{"formula": "Sc3CrS6", "sg": "R-3", "xc": "r2SCAN shifted to the HSE06 gap", "refractive index at 589 nm (across c)": 3.40, "refractive index at 589 nm (along c)": 3.62}
{"formula": "Rb2Bi2S3F2", "sg": "C2/m", "xc": "r2SCAN shifted to the HSE06 gap + spin-orbit coupling", "refractive index at 589 nm (at 13° from c)": 2.39, "refractive index at 589 nm (at 21° from a)": 3.69, "refractive index at 589 nm (along b)": 4.28}
{"formula": "Fr3H2Cl", "sg": "P-3m1", "xc": "r2SCAN+rVV10 shifted to the HSE06 gap", "refractive index at 589 nm (across c)": 1.77, "refractive index at 589 nm (along c)": 1.78}
{"formula": "rhombohedral BeRb2Cs2Sb2", "sg": "R-3m", "xc": "r2SCAN+rVV10 shifted to the HSE06 gap", "refractive index at 589 nm (across c)": 2.50, "refractive index at 589 nm (along c)": 3.41}